amorphous InGaZnO4 of low density (4.75 g/cm³), hydroxyl's H at interstitial H (charge -1; with two electrons trapped on metals)
functional: LAK on r2SCAN geometries
remark: such values missed their lab check, which had only other elements; a learned potential made the glass; some sites may ionize in a larger cell; some sites include a lasting rearrangement of the glass; most sites are probably less stable than at charge +1
average absolute value of C_Q(²H) across 32 sites: 0.255 MHz
min. absolute ²H QCC (C_Q, 32 sites): 0.158 MHz
maximum magnitude of the ²H quadrupolar coupling constant C_Q over 32 sites: 0.320 MHz
spread (1 s.d.) in the absolute value of the nuclear quadrupole coupling constant C_Q of ²H among 32 sites: 0.049 MHz
site-averaged ²H NMR quadrupolar coupling magnitude C_Q (4 sites whose oxygen is bonded to 2 indium and 1 zinc neighbours): 0.291 MHz
site-averaged ²H NMR quadrupolar coupling magnitude C_Q (6 sites whose oxygen is bonded to 1 indium and 1 gallium neighbours): 0.219 MHz